compound	system	functional	remark	result
single V adatom on monolayer MoS2	-	PBEsol	the same calculation in r2SCAN+rVV10 missed its lab check on barriers	hopping barrier along the easiest diffusion direction 0.788 eV
polar orthorhombic (Pca21) HfO2 with Ti on 12.5% of the cation sites	(111) film at +2% biaxial strain, one quasi-random Hf28Ti4O64 cell	r2SCAN	not checked against measurements	cell length a 5.325 Å; cell parameter b 5.022 Å; cell length c 5.061 Å